Computed values

Task: estimate the transition-state theory on optB88-vdW//r²SCAN+rVV10 (no better than guessing on published processes) result for the initial uptake of isopropoxodimethylaluminium after the inhibitor acetic acid (100 Pa; a layer with a one-molecule gap in each cell wherever it stays) on clean copper (111) versus OH-terminated amorphous Al2O3 (7.2 OH/nm²) (precursor partial pressure 10 Pa) (remark: r2SCAN+rVV10 missed its lab check on sticking probabilities; first steps on ideal surfaces, not a film's selectivity; one patch of a glass that a learned potential made; the limits are for a further step that takes 1 s or no time; the slab has a lower form; this approach missed its lab check on selectivity; uptake on Al2O3 may be too low; uptake on Cu(111) may be too low).
Answer: lower estimate of log10 of the relative uptake rate, Cu(111) vs. Al2O3, at T = 150 °C 0.0 and maximum log10 ratio of uptake rates, Cu(111) over Al2O3, at 150 °C (upper bound) 6.4

Q: What does r2SCAN meta-GGA give for S on C's site at the C core of the basal 30° Shockley partial in SiC (No. 186) (4H polytype, Burgers vector 1/3⟨1-100⟩, line along ⟨11-20⟩, glide plane (0001), core structure: glide set, with its core atoms paired along the line, one defect per 12.3 Å of line) (remark: not checked against measurements)?
A: The (+1/0) transition level above the bulk valence band maximum for the defect at the dislocation core is 0.94 eV, the charge transition level ε(+2/+1) in the bulk, relative to the VBM is 2.11 eV and the charge transition level ε(+1/0) in the bulk, relative to the VBM is 2.38 eV.

Task: estimate the rev-vdW-DF2 result for the Si-terminated C49-TiSi2(021) slab (cell edges a < c < b) with adsorbed SiF2CH3.
Answer: sum of net atomic Bader charges over the adsorbate -0.10 e, Δφ on adsorption at 1.36 nm² per adsorbate -0.18 eV and harmonic ν_max of the adsorbate 3028 cm^-1

Task: estimate the r²SCAN with spin–orbit coupling result for BaSi2 (No. 191) (cell and coordinates from the r²SCAN meta-GGA) (remark: the lattice has imaginary phonons at 295 K in one or more functionals).
Answer: Sharvin conductance per unit area through the (0001) plane 0.324 ×10¹⁵ S/m², Sharvin conductance per unit area through the (10-10) plane 0.719 ×10¹⁵ S/m², Sharvin conductance per unit area through the (11-20) plane 0.722 ×10¹⁵ S/m² and Sharvin conductance per unit area through the (10-11) plane 0.621 ×10¹⁵ S/m²

Task: estimate the DFT-LDA result for Ruddlesden-Popper Ba4Zr3O10 (stress-free, space group Cmce, the ideal Ruddlesden-Popper cell's axes a ≤ b) (remark: the same calculation in PBEsol on the r2SCAN+rVV10 structure missed its lab check; its symmetry isn't settled; one mode may be slightly unstable).
Answer: high-frequency dielectric constant along a 4.74, ε∞ along b 4.74 and optical dielectric constant along the c axis 4.77

Q: What does PBE0-D3(BJ)//ωB97X-D3(BJ) give for the gas-phase ion-pair formation e⁻ + AlCpH2 → AlCpH⁺ + H⁻ + e⁻ (remark: not checked against measurements)?
A: The 0 K thermochemical limit for the reaction is 7.98 eV.

Task: estimate the r²SCAN-D4//ωB97X-D3(BJ) result for gaseous CoBr (name: cobalt monobromide) (remark: not checked against measurements; a ground state's spin is unsure).
Answer: adiabatic electron affinity Eea 1.60 eV and E(neutral) − E(anion) at the anion's equilibrium geometry 1.78 eV

Q: What does ωB97M-V//ωB97X-D3(BJ) give for the gas-phase dissociation ZnCl(dmp) → ZnCl + dmp (dmp: 3-dimethylaminopropyl) (remark: not checked against measurements)?
A: The 0 K bond dissociation energy is 3.60 eV.

Task: estimate the rev-vdW-DF2 result for Ta(CH3O)(NH) on N-terminated ε-TaN(10-11).
Answer: sum of net atomic Bader charges over the adsorbate -0.18 e, Δφ on adsorption at 1.12 nm² per adsorbate -0.53 eV and harmonic ν_max of the adsorbate 3344 cm^-1

Task: estimate the HISS result for an N dangling bond bonded to three Ga, close to the interface of SiO2 on polar GaN faces (1.1 Å deep in GaN, interface 2, N-face (000-1) GaN/SiO2) (remark: one site in one model; the same calculation in HSE06 failed its lab check on Si and SiC).
Answer: 0/-1 CTL relative to the GaN VBM 2.05 eV

Task: estimate the HSE06 ΔSCF on r²SCAN+rVV10 geometries result for a surface O atom (bonded to H and Si, and to Hf of the adsorbate; donating an H bond to O; level with the adsorbate-free surface's top heavy atom) beside the adsorbed product of the step Hf-O-H* + TiCl4 → Hf-O-TiCl3* + HCl (earlier: HfCl4 binds at O-H and loses Cl as HCl, then H2O replaces the grafted group's Cl with OH, releasing HCl (three times)) on α-cristobalite SiO2(101) with 4.9 single silanols per nm² (coverage 0.61 per nm²) (remark: its lab check passed, but had no case like this; the product may have lower forms).
Answer: O 1s binding energy (referenced to the vacuum level of the adsorbate-free surface, calibrated to one measured line) 539.87 eV and binding energy offset of the oxygen 1s photoemission peak from the substrate's own peak 1.92 eV

Task: estimate the r2SCAN meta-GGA result for an O atom (neighbours Zn at 1.90 Å (which has 4 O), Zn at 1.94 Å (3 O), Zn at 2.01 Å (4 O), Zn at 2.06 Å (3 O); 2.82 Å from the defect) at an O vacancy (charge 0; the missing O was bonded to 4 Zn; nearest metals Zn at 1.5 Å, Zn at 1.7 Å, Zn at 2.0 Å, Zn at 2.1 Å and Zn at 2.8 Å) in amorphous Ga-Zn-O with Ga:Zn = 1:5 (remark: such values missed their lab check; a learned potential made the glass; the sign means little, as η is near 1).
Answer: C_Q (e²qQ/h) of ¹⁷O -2.91 MHz and EFG asymmetry parameter η 0.91

Task: estimate the r²SCAN molecular dynamics result for a recoiling Al atom in Al2O3 (corundum-type, single 27.1 eV recoil event in a cell of 190 atoms at 0 K, primary knock-on atom bonded to 6 O, launched ~3° off [0001] and 46° off the vector to a bonded neighbour, aimed to miss the Al atom 2.6 Å ahead by 0.1 Å).
Answer: number of displaced atoms remaining (interstitial, off-site or antisite) 1, number of atoms that replaced another atom of the same element 0.00 and final PKA distance d_final from its starting site 0.0 angstrom

Q: What does DFT-LDA give for a Ruddlesden-Popper Sr3Ti2O7 supercell (2 f.u.) containing 2 La and 2 Na on the Sr sublattice (lowest arrangement found, stress-free, space group Cc, the ideal Ruddlesden-Popper cell's axes a ≤ b, single domain at 0 K and fixed strain) (remark: the same calculation in r2SCAN+rVV10 missed its lab check; a very soft mode makes the permittivity uncertain along one axis; the cell is polar, so this may be a frozen ferroelectric's response)?
A: The average static dielectric constant is 54.6, the total (electronic + ionic) dielectric constant along a is 73.2, the static relative permittivity along the b axis is 73.2 and the static permittivity parallel to the c axis is 17.6.

Q: What does r2SCAN meta-GGA give for an O atom (neighbours Zn at 1.97 Å (which has 4 O), Zn at 2.06 Å (4 O), In at 2.16 Å (6 O), In at 2.26 Å (6 O); 3.02 Å from the defect) at an O vacancy (charge +1; the missing O was bonded to 2 In and 2 Zn; nearest metals Zn at 1.7 Å, In at 2.3 Å, In at 2.8 Å, Zn at 3.1 Å and Ga at 3.1 Å) in amorphous 1:1:2 indium-gallium-zinc oxide (remark: a learned potential made the glass; it may ionize in a larger cell; this form is never the stable one in HSE06)?
A: The s-like net spin within the atom's PAW radius is 0.008 electrons and the p-projected spin density integrated over the atomic PAW sphere is 0.042 electrons.

Q: What does LAK ΔSCF on r²SCAN geometries give for an In atom (with a share of the trapped electrons; neighbours O at 2.09, 2.22, 2.25 and 2.26 Å; nearest metal In at 2.68 Å; 2.05 Å from the defect) at an O vacancy (charge 0; the missing O was bonded to 3 In and 1 Ga; nearest metals In at 1.5 Å, In at 2.1 Å, In at 2.4 Å, Ga at 2.8 Å and In at 3.7 Å) in melt-quenched amorphous InGaZnO4 (quench rate 270 K/ps) (remark: not checked against measurements; a learned potential made the glass)?
A: The In 3d core-level binding energy shift relative to the In average in the defect-free film is -0.08 eV.

Task: estimate the rev-vdW-DF2//r²SCAN+rVV10 result for the reaction [C4H9O3P]H* + Hf(NMe2)4 → [C4H9O3P]Hf(NMe2)3* + HNMe2 (Hf(NMe2)4 = tetrakis(dimethylamido)hafnium) at a full inhibitor layer of butylphosphonic acid (bound by BuPO3H2 + OH* → PC4H10O3* + H2O; 4.7 per nm²) on amorphous Ta2O5 with 4.7 OH per nm² (1.27 nm² cell) (remark: not checked against measurements; one patch of a glass that a learned potential made; the separated products may be too high; the slab has a lower form).
Answer: net reaction energy with reactants and products at infinite separation 0.30 eV

Task: estimate the RPBE//r²SCAN+rVV10 result for the reaction O-H* + Hf(NMe2)4 → O-Hf(NMe2)3* + HNMe2 (first ligand exchange) on OH/NH-terminated β-Si3N4(0001) (6.0 OH nm⁻², 6.0 NH nm⁻²) (surface supercell of 1.50 nm²) (remark: r2SCAN+rVV10 missed its lab check on barriers; no saddle was found; the barrier from the intact adsorbed state is unknown).
Answer: overall energy barrier including desorption (largest rise from any state to a later one) 0.19 eV

Task: estimate the r²SCAN-D4/SMD//B3LYP-D4 result for the aqueous cleavage of the Si-O bond of SiH3-OSiH3 (a cluster model of hydrogen silsesquioxane) by OH⁻ (3 further explicit waters, etchant at 1 mol/L, associative path) (remark: this method missed its lab check).
Answer: reactant-complex free energy at 25 °C, referenced to the free reactants 35.9 kJ/mol, relative Gibbs energy of the intermediate adduct (25 °C, separated reactants taken as zero) 6.6 kJ/mol, G(TS2) − G(separated reactants) for the Si–O bond-breaking step at 25 °C 18.1 kJ/mol and Gibbs free energy of the product complex relative to the separated reactants at 25 °C -13.7 kJ/mol

Task: estimate the r2SCAN meta-GGA result for substitutional phosphorus on the fluorine site in rutile MgF2 (remark: the spin is unsure).
Answer: unpaired electron count at charge -2 0.0, local magnetic moment on the P atom in charge state +3, within its PAW sphere 0.42 Bohr magnetons, local magnetic moment on the P atom in charge state +1, within its PAW sphere 0.41 Bohr magnetons, local magnetic moment on the P atom in charge state 0, within its PAW sphere 0.79 Bohr magnetons and local magnetic moment on the P atom in charge state -1, within its PAW sphere 0.36 Bohr magnetons

Task: estimate the a collision-limit estimate on ωB97M(2)//PBE0-D3(BJ) result for the gas-phase reaction ZnBr → Zn + Br (remark: not checked against measurements).
Answer: log10 of an upper bound on the high-pressure rate constant in s⁻¹ at 200 °C -4.0, log10 of an upper bound on the high-pressure rate constant in s⁻¹ at 300 °C -0.8 and log10 of an upper bound on the high-pressure rate constant in s⁻¹ at 400 °C 1.3

Q: What does transition-state theory with Eckart tunneling on ωB97M-V//ωB97X-D3(BJ) give for the gas-phase formation of Nb(SiHCl2)F4 and HF from NbF5 and SiH2Cl2 by silylation (remark: not checked against measurements)?
A: The log10 of the high-pressure-limit rate constant (cm³ molecule⁻¹ s⁻¹) at 100 °C is -38.7, the log10 of the high-pressure-limit rate constant (cm³ molecule⁻¹ s⁻¹) at 200 °C is -33.6, the log10 of the high-pressure-limit rate constant (cm³ molecule⁻¹ s⁻¹) at 300 °C is -30.2 and the log10 of the high-pressure-limit rate constant (cm³ molecule⁻¹ s⁻¹) at 400 °C is -27.8.

Task: estimate the r²SCAN+rVV10 result for one Ir atom on defect-free freestanding single-layer 1H-WSe2 (at the saddle point for penetration through the sheet).
Answer: sheet distortion energy (E_dist) 6.31 eV

Task: estimate the ωB97X-D3(BJ) result for gaseous ScFCl2 (name: dichlorofluoroscandium).
Answer: Hirshfeld charge of the scandium atom 0.80 e, Hirshfeld charge of the fluorine atom -0.30 e and Hirshfeld charge per Cl atom -0.25 e

Q: What does transition-state theory on optB88-vdW//r²SCAN+rVV10 give for the reaction O-H* + HfCp(NMe2)3 → O-Hf(C5H5)(NMe2)2* + HNMe2 (HfCp(NMe2)3 = (cyclopentadienyl)tris(dimethylamido)hafnium) at a full inhibitor layer of benzenethiol (bound by PhSH + OH* → C6H5S* + H2O; 4.2 per nm²), less one molecule per cell, on amorphous HfO2 with 6.7 OH/nm² (1.19 nm² periodic slab, gas held at 10 Pa) (remark: not checked against measurements; a surface atom is drawn up, over an unknown barrier; from a constrained structure, not a true saddle; one patch of a glass that a learned potential made; the true top may be higher; with estimated vibrations)?
A: The log10 of the net rate per site in s⁻¹ at 150 °C, ignoring competing reactions is -5.0, the log10 of the net rate per site in s⁻¹ at 250 °C, ignoring competing reactions is -5.4 and the log10 of the net rate per site in s⁻¹ at 350 °C, ignoring competing reactions is -5.7.

Q: What does r2SCAN meta-GGA give for an O atom (bonded to 1 In and 2 Ga; 3.27 Å from the defect) at an O vacancy (charge +2; the missing O was bonded to 1 In and 2 Ga; nearest metals In at 2.1 Å, Ga at 2.3 Å, Ga at 2.5 Å, Ga at 2.6 Å and Ga at 3.5 Å) in amorphous 2:3:1 indium-gallium-zinc oxide (remark: such values missed their lab check; a learned potential made the glass)?
A: The C_Q (e²qQ/h) of ¹⁷O is 2.97 MHz and the EFG asymmetry parameter η is 0.66.

Q: What does RPBE on r²SCAN geometries give for one impact of a neutral 25 eV H atom on clean Mo(110) surface (normal incidence, aimed 0.1 Å from the topmost Mo atom, impact parameters 0.10 Å to top-layer Mo and 1.47 Å to Mo lying 2.1 Å below the top, slab temperature 0 K, at maximum force on the projectile) (remark: not checked against measurements; one trajectory, not a mean; leaves out the loss to the electrons, which may be larger)?
A: The E_pot relative to the resting slab plus the isolated projectile is 24.84 eV.

Q: What does scalar-relativistic ωB97M-V give for the gallium–rubidium neutral-atom pair in isolation (head-on approach along the lowest potential curve found, at the stated c.m. energy) (remark: not checked against measurements)?
A: The closest-approach distance at 1 eV is 2.348 angstrom, the closest-approach distance at 3 eV is 2.069 angstrom, the closest-approach distance at 10 eV is 1.710 angstrom, the closest-approach distance at 30 eV is 1.393 angstrom, the closest-approach distance at 100 eV is 1.075 angstrom and the closest-approach distance at 300 eV is 0.824 angstrom.

Q: What does r2SCAN meta-GGA give for an In atom (bonded to 5 O; 3.78 Å from the defect) at an O vacancy holding two H (charge 0; as two H on metals; the missing O was bonded to 2 In and 1 Ga; nearest metals In at 1.8 Å, Ga at 2.1 Å, In at 2.4 Å, Ga at 3.1 Å and Zn at 3.4 Å) in amorphous 3:1:2 indium-gallium-zinc oxide (remark: such values missed their lab check, which had only other elements; a learned potential made the glass; includes a lasting rearrangement of the glass)?
A: The ¹¹⁵In NMR quadrupolar coupling parameter C_Q is -382 MHz and the EFG asymmetry parameter η is 0.18.

Task: estimate the PBEsol ΔSCF on r²SCAN+rVV10 geometries result for a surface O atom (bonded to 3 Ti; 0.9 Å below the surface's top heavy atom; one of 9 alike) of bare anatase TiO2(001) (remark: the real surface's full reconstruction is left out).
Answer: O 1s binding energy (referenced to the vacuum level, calibrated to one measured line) 535.22 eV and binding energy offset of the oxygen 1s photoemission peak from the substrate's own peak -0.01 eV

Q: What does a collision-limit estimate on ωB97M(2)//PBE0-D3(BJ) give for the gas-phase reaction MnCp(C2H4)(CO)2 → MnCp(C2H4)(CO) + CO (remark: not checked against measurements; far from the other functionals)?
A: The log10 of an upper bound on the high-pressure rate constant in s⁻¹ at 200 °C is -10.2, the log10 of an upper bound on the high-pressure rate constant in s⁻¹ at 300 °C is -5.1 and the log10 of an upper bound on the high-pressure rate constant in s⁻¹ at 400 °C is -1.5.

Task: estimate the r²SCAN+rVV10 result for the reaction Si-O + CH3OH → Si-OCH3 + H-O of one molecule with one Si-O bond in OSG network (SiCOH) of composition Si27C18O45H54 with 1.5 silicon atoms per CH3 group (product of attack on Si with 4 O ligands, at one bond of length 1.63 Å selected for a low TS, leaving O attached to 2 Si at 134° relative to the bond) (remark: the glass is a bond-switching model).
Answer: Bader charge on the attacked Si atom 3.26 e, Bader charge q(O) of the leaving atom -1.50 e, q_Bader(O of the molecule) -1.39 e and QTAIM charge of the transferred H atom 0.67 e